{"compound": "α-quartz SiO2(0001) with 9.7 F per nm² and adsorbed NH3", "system": "coverage 0.70 per nm², intact", "method": "RPA+rSE@PBEsol//r²SCAN+rVV10", "remark": "not checked against measurements", "adsorption energy, defined as E(adsorbate/surface) − E(surface) − E(free adsorbate) [eV]": -0.63}
{"compound": "theta-aluminum(III) oxide", "system": "(H_i + Mg_Al) complex, in its lowest form at each charge", "method": "HSEsol", "remark": "the supercell may bias an open shell's anisotropy; not checked against measurements", "biaxial strain coefficient of the formation energy ((001) plane, tensile strain positive) in charge state +1, Fermi energy at the valence-band maximum [meV/%]": -180, "strain sensitivity of the charged-state formation energy at the VBM, q = +1, uniaxial tensile stress along [100], signed per unit tensile strain [meV/%]": -67}
{"compound": "aqueous conversion of [Co(C6H4O2)(OH)(H2O)]⁻ (distorted tetrahedral, quartet, ligand bound by 2 phenolic O) to [Co(C6H4O2)(OH)(H2O)2]⁻ (trigonal bipyramidal, quartet, ligand bound by 2 phenolic O)", "system": "balanced by liquid water; ligand, in any protonation state: catecholate", "method": "r²SCAN-D4/SMD//B3LYP-D4 with no outer waters", "remark": "not checked against measurements", "ΔG° at 25 °C [kJ/mol]": 20.9}
{"compound": "Ni(CH3N(CH2)CH2CH2N(CH3)CH3)Cl2 adsorbed on Al/Ni-terminated NiAl(110)", "method": "rev-vdW-DF2", "remark": "some starts fell apart, so it may be short-lived", "sum of net atomic Bader charges over the adsorbate [e]": -2.18, "Δφ on adsorption at 1.64 nm² per adsorbate [eV]": -0.99, "upper end of the adsorbate's harmonic vibrational spectrum [1/cm]": 3059}
{"compound": "B-ditantalum pentoxide", "system": "Zn_Ta, in the growth that favours it most, with chemical potentials relative to the elements of -2.42 eV for Zn and -8.07 eV for Ta", "method": "r²SCAN with HSE06 band edges", "remark": "not converged with the cell's size; a lower state may be missing; not checked against measurements", "formation energy at the VBM for charge state +3 [eV]": 1.54}
{"compound": "gaseous [GaF3]2", "system": "name: gallium trifluoride dimer", "method": "binary-encounter-Bethe (BEB) theory on Hartree-Fock orbitals with an ωB97M-V threshold", "remark": "not checked against measurements; its ionization threshold is unsure", "total ionisation cross section σ_ion for 200 eV electrons [Å²]": 9.59, "total ionisation cross section σ_ion for 500 eV electrons [Å²]": 6.82, "total ionisation cross section σ_ion for 1000 eV electrons [Å²]": 4.53}
{"compound": "p(2×2) asymmetric-dimer reconstruction of clean Si(100)", "system": "O atom (in C6H15O3Si; bonded to C and Si; one of 2 alike) of reacted Si(OEt)4 (split into C6H15O3Si (on Si) and C2H5O (on Si)), coverage 0.85 per nm²", "method": "PBEsol ΔSCF on r²SCAN+rVV10 geometries", "remark": "not checked against measurements; other products may be lower", "ΔEB(O 1s) relative to O bound to C and Si in gaseous Si(OC₂H₅)₄ [eV]": 0.16}
{"compound": "ZrF4(-111) in the β phase", "system": "reaction Zr* + 4 F* + 3 Sn(acac)2(g) → Zr vacancy + ZrF(acac)3(g) + 3 SnF(acac)(g) at a top Zr atom (originally bonded to 6 F), 1.80 nm² cell", "method": "HSE06-D3(BJ)//r²SCAN+rVV10", "remark": "r2SCAN+rVV10 missed its lab check on which materials etch", "ΔE_overall per atom removed [eV]": 1.59}
{"compound": "low-density a-InGaZnO4 (ρ = 5.24 g/cm³)", "system": "O atom (of a hydroxyl; neighbours Ga at 1.93 Å (which has 3 O), In at 2.09 Å (5 O), In at 2.62 Å (6 O); H at 1.012 Å; 1.01 Å from the defect) at interstitial H (charge -1; as a hydroxyl; nearest metals Ga at 2.5 Å, In at 2.6 Å, In at 2.8 Å, In at 2.8 Å and In at 3.1 Å)", "method": "r²SCAN ΔSCF", "remark": "a learned potential made the glass; metals trap two of the electrons, and in HSE06 such forms are almost never as stable as charge +1; without the cell's charged background, about 0.2 eV higher per unit of positive charge", "O 1s core-level shift (CLS) from the mean O binding energy in the pristine film [eV]": 1.14}
{"compound": "β-Si3N4", "space_group": "P63/m", "system": "Re on Si's site", "method": "DD-RSH-CAM", "remark": "spin-orbit coupling matters here, and is left out; less sure for a partly filled d or f shell; an unsure finite-size correction; the carriers may be the host's own; a charge may not be stable", "ε(-4/-5) − Ev [eV]": 6.37, "Ec − ε(-4/-5) [eV]": 0.51}
{"compound": "amorphous In-Ga-Zn oxide (In:Ga:Zn = 3:1:2)", "system": "96 O atoms, defect-free, quenched sample 3", "method": "DFT (r2SCAN)", "remark": "not checked against measurements; a learned potential made the glass", "σ of the initial-state O 1s CLS over atoms [eV]": 0.33, "most negative initial-state O 1s XPS chemical shift from the mean binding energy [eV]": -0.71, "initial-state EB,max − ⟨EB⟩ for the O 1s level of these atoms [eV]": 0.95}
{"compound": "AlBr2I/γ-TiAl(110) (Al-terminated)", "method": "detailed balance with unit sticking on optB88-vdW//rev-vdW-DF2", "remark": "the same calculation in rev-vdW-DF2 missed its lab check on binding energies", "log10 of the desorption rate constant in s⁻¹ at 200 °C": -4.9, "log10 of the desorption rate constant in s⁻¹ at 300 °C": -1.1, "log10 of the desorption rate constant in s⁻¹ at 400 °C": 1.6}
{"compound": "Yb-substituted wurtzite AlN (16.7% cation-site substitution)", "system": "stress-free, one quasi-random Al40Yb8N48 cell, uniform polarization reversal through the layered hexagonal structure", "method": "HSE06 on r²SCAN+rVV10 geometries", "remark": "not checked against measurements", "ΔEsw (switching barrier) [meV per formula unit]": 213.3}
{"compound": "the 180° domain wall on (110) in polar orthorhombic (Pca21) Hf0.5Zr0.5O2", "system": "with the tetragonal pattern kept and the polar layers in register, cations ordered in planes that alternate along b", "method": "DFT-PBEsol", "remark": "not checked against measurements", "domain-wall energy [mJ/m²]": 315.6, "coherent domain-wall motion barrier per step, with O kept in its cation tetrahedron [mJ/m²]": 59.2, "polarization change across the domain wall, O staying in its cation tetrahedron [μC/cm2]": 109.1}
{"compound": "polar orthorhombic ZrO2 with Ce substituting for 9.38% of the cations", "system": "stress-free, one quasi-random Zr29Ce3O64 cell, uniform polarization reversal through the tetragonal structure", "method": "DFT (LDA)", "remark": "the same calculation in r2SCAN+rVV10 missed its lab check; real films switch at far lower fields", "forward-switching intrinsic Ec, from the steepest gradient of the energy–polarization path [MV/cm]": 8.7, "homogeneous-switching coercive field from the path's steepest slope, backward [MV/cm]": 8.5}
{"compound": "Rh_n (n = 4) on O-precovered Ru(0001) (¼ ML O in hcp hollows, 2×2 periodicity)", "system": "lowest flat-lying form", "method": "r²SCAN+rVV10", "remark": "the slab's magnetism may be an artefact", "shortest intracluster Rh–Rh distance [Å]": 2.55, "nearest-neighbour distance to surface Ru [Å]": 2.50, "Bader net charge on the supported cluster (positive = electron-deficient) [e]": -0.09, "Σm_Hirshfeld over the cluster atoms (spin only) [μ_B]": 2.0, "metal–support adhesion energy of the whole cluster, with the free cluster held in its adsorbed shape (positive if bound) [eV]": 11.45}
{"compound": "cubic yttrium sesquioxide", "system": "(O_i + O_i) complex, charge 0", "method": "DFT (r2SCAN)", "remark": "such values missed their lab check, which had only other elements", "ΔEB(Y 3d) w.r.t. perfect bulk (initial-state approx., 1 atom, 1.6 Å from defect center) [eV]": 0.15, "ΔEB(Y 3d) w.r.t. perfect bulk (initial-state approx., 1 atom, 2.4 Å from defect center) [eV]": 0.14, "ΔEB(Y 3d) w.r.t. perfect bulk (initial-state approx., 1 atom, 2.5 Å from defect center) [eV]": -0.06, "ΔEB(Y 3d) w.r.t. perfect bulk (initial-state approx., 1 atom, 3.4 Å from defect center) [eV]": -0.25, "ΔEB(Y 3d) w.r.t. perfect bulk (initial-state approx., 1 atom, 3.8 Å from defect center) [eV]": 0.07}
{"compound": "Ta(110) with 0.8 F per nm² on its terrace", "system": "etch step *TaOF2 + *F → TaOF3(g) (the Ta is an adatom, and takes F from the terrace), 1.23 nm² cell", "method": "rev-vdW-DF2//r²SCAN+rVV10", "remark": "not checked against measurements; a higher saddle may lie on the way; its electronic state is in doubt", "activation energy [eV]": 0.61, "reverse barrier from the adsorbed products [eV]": 0.24, "highest overall barrier between any state and a later state, with the desorption step counted [eV]": 3.24}
{"compound": "Sr-doped tetragonal PbTiO3 (Sr on the Pb site at a head-to-tail 90° (101) domain wall)", "system": "charge 0, defect at (0, 0, 0) of the non-polar parent's cell, one defect per 89 Å² of wall", "method": "HSE06 on r²SCAN+rVV10 geometries", "remark": "not checked against measurements", "defect–wall interaction energy, with attraction counted as positive [eV]": 0.024, "abs(ΔE) between the two domains [eV]": 0.001}
{"compound": "amorphous InGaZnO_x (In/Ga/Zn molar ratio 1/1/2)", "system": "O atom (bonded to 1 In, 1 Ga and 2 Zn; 3.62 Å from the defect) at interstitial H (charge +1; as a hydroxyl; nearest metals Zn at 2.3 Å, Zn at 2.5 Å, Ga at 2.5 Å, In at 2.9 Å and Ga at 3.0 Å)", "method": "DFT (r2SCAN)", "remark": "not checked against measurements; a learned potential made the glass; without the cell's charged background, about 0.2 eV higher per unit of positive charge; with the core hole its sign may differ", "O 1s binding energy shift in the initial-state approximation, relative to the O mean in the pristine film [eV]": 0.27, "initial-state oxygen 1s core-electron binding energy minus that of the same atom without the defect [eV]": 0.01}
{"compound": "the reaction AlH3Cl* → AlH3* + Cl* on Al/Rh-terminated RhAl(110)", "method": "rev-vdW-DF2", "remark": "this method puts whole depositions too far uphill", "surface reaction energy ΔE, each adsorbate in its own cell [eV]": 0.22}
{"compound": "O-terminated TiN(111) (1 ML of O on the sites of the next N layer, with H on one third of the O atoms)", "system": "C atom (in C4HF5, which has no bond to the surface; bonded to 2 F and C; one of 2 alike) of reacted hexafluorobutadiene (split into C4HF5 (with H from the slab, with no bond to the surface) and HF (with H from the slab, with no bond to the surface)), coverage 1.08 per nm²", "method": "r²SCAN on r²SCAN+rVV10 geometries", "remark": "an idealized termination; other products may be lower", "ground-state QTAIM charge of C [e]": 1.01, "spread of the C 1s initial-state shifts across like atoms (highest minus lowest) [eV]": 0.18}
{"compound": "clean (111) facet of Cu", "system": "reaction Hf(OtBu)4 → C16H35HfO4* + H* (by C-H scission; Hf(OtBu)4 = tetrakis(tert-butoxo)hafnium) at a full inhibitor layer of ethanol (bound by EtOH → C2H5O* + ½ H2; 4.7 per nm²), less one molecule per cell,, 1.48 nm² cell, gas at 10 Pa", "method": "transition-state theory on r²SCAN+rVV10", "remark": "not checked against measurements; the inhibitors move aside, over an unknown barrier; with estimated vibrations", "log₁₀ of the Arrhenius prefactor for the surface reaction starting from the adsorbed state, in s⁻¹, at 250 °C": 11.6, "log10 k_fwd (k_fwd in s⁻¹, adsorbed reactant) at 250 °C": -1.7}
{"compound": "dissociation of adsorbed HCHO into adsorbed CH2 and an adsorbed O atom on Si-terminated PtSi(011) (axes b < a < c)", "method": "r²SCAN+rVV10//rev-vdW-DF2", "remark": "not checked against measurements; the surface itself rearranges", "surface reaction energy ΔE, each adsorbate in its own cell [eV]": 0.14}
{"compound": "zircon-type hafnium(IV) silicate", "system": "Va_O, net spin 1 μB at charge +1 and 0 μB at charge 0", "method": "DD-r²SCAN", "remark": "one charge is never the lowest (negative U)", "ε(+1/0) − Ev [eV]": 3.94, "Ec − ε(+1/0) [eV]": 4.65}
{"compound": "the reaction NH3* → NH2* + H* on Mo(110) precovered with 2.9 (CH3)3CN per nm²", "system": "1.75 nm² cell", "method": "RPBE//rev-vdW-DF2", "remark": "not checked against measurements", "surface reaction energy ΔE, each adsorbate in its own cell [eV]": -0.88}
{"compound": "gaseous InH(OiPr)", "system": "name: hydrido(isopropoxo)indium", "method": "binary-encounter-Bethe (BEB) theory on Hartree-Fock orbitals with an ωB97M-V threshold", "remark": "not checked against measurements", "total ionisation cross section σ_ion for 50 eV electrons [Å²]": 12.8, "total ionisation cross section σ_ion for 70 eV electrons [Å²]": 13.8, "total ionisation cross section σ_ion for 100 eV electrons [Å²]": 13.6, "total ionisation cross section σ_ion for 200 eV electrons [Å²]": 11.1, "total ionisation cross section σ_ion for 500 eV electrons [Å²]": 6.76, "total ionisation cross section σ_ion for 1000 eV electrons [Å²]": 4.17}
{"compound": "gas-phase reaction InCl2(NHMe) → InHCl2 + HN=CH2", "method": "r²SCAN-D4//PBE0-D3(BJ)", "remark": "not checked against measurements", "ΔH_298K for the reaction [kJ/mol]": 111.3}
{"compound": "gaseous SiMe3(acac)", "system": "name: (acetylacetonato)trimethylsilane", "method": "binary-encounter-Bethe (BEB) theory on Hartree-Fock orbitals with an ωB97M-V threshold", "remark": "not checked against measurements", "total ionisation cross section σ_ion for 70 eV electrons [Å²]": 24.5, "total ionisation cross section σ_ion for 100 eV electrons [Å²]": 24.2, "total ionisation cross section σ_ion for 200 eV electrons [Å²]": 19.6, "total ionisation cross section σ_ion for 500 eV electrons [Å²]": 11.6, "total ionisation cross section σ_ion for 1000 eV electrons [Å²]": 7.08}
{"compound": "wurtzite BeO", "space_group": "P63mc", "system": "H on O's site, charge -1, H relaxed off the site, like an interstitial beside a vacancy", "method": "hybrid DFT (HSE06)", "d(H–O) for the 3rd–4th closest O atoms among the neighbours of H and of its original site [Å]": 2.02, "longitudinal spring constant between hydrogen and its 3rd through 4th nearest oxygen atoms among the neighbors of its relaxed and initial positions [eV/Å²]": 5.5, "interatomic distance between H and the 5th nearest of the oxygen atoms neighboring it or its starting position [Å]": 2.12, "H–O stretching force constant for the 5th nearest O among the neighbors of H and of its initial site [eV/Å²]": 3.5, "interatomic distance between H and the 4th nearest of the beryllium atoms neighboring it or its starting position [Å]": 2.91, "H–Be stretching force constant for the 4th nearest Be among the neighbors of H and of its initial site [eV/Å²]": 0.1}
{"compound": "Br⁻ production by DEA to gas-phase PClBr2 with PClBr as the neutral fragment", "method": "ωB97M-V//ωB97X-D3(BJ)", "remark": "not checked against measurements", "0 K thermochemical threshold energy [eV]": -0.67}
{"compound": "[Ta(OH)4(H2O)2]+ (solvent: water)", "system": "octahedral, singlet", "method": "B3LYP-D4/C-PCM with 12 explicit outer waters", "⟨r(Ta–OOH)⟩ [Å]": 1.928, "mean Ta–O(water) bond distance [Å]": 2.216, "mean number of solute–H···OH₂ hydrogen bonds to the outer waters": 7, "average hydrogen-bond number ⟨NHB⟩ (donor: outer waters, acceptor: solute)": 2.7}